DFT results

We ran r²SCAN+rVV10 on the reaction Si-C + CH3OH → Si-OCH3 + H-C of one molecule with one Si-C bond in hydrogenated amorphous silicon carbonitride (SiCN:H) with 39% H (modelled as Si36N22C28H54) (at one 1.89 Å bond picked as typical, with the attacked Si bonded to 3 N and 1 C, and the leaving C to 2 H and 2 Si at angles of 107°, 110° and 115° to the bond, at the transition state) (remark: the glass is a bond-switching model) and found that its QTAIM charge of the attacked Si center is 2.99 e, its partial charge (Bader) on the leaving C is -1.25 e, its atoms-in-molecules (AIM) net charge of the molecule's oxygen is -1.30 e and its partial charge (Bader) on the transferred H is 0.46 e.